First-principles data

At the vdW-DF level, phosphorus incorporated on the oxygen sublattice (5-fold site) in tetragonal RbLaTiO₄ [I4mm, no. 107] (1 in 20) shows a calculated width of the largest electronic gap close to EF of 0.729 eV and a calculated energy gap between occupied and unoccupied states of 0.000 eV.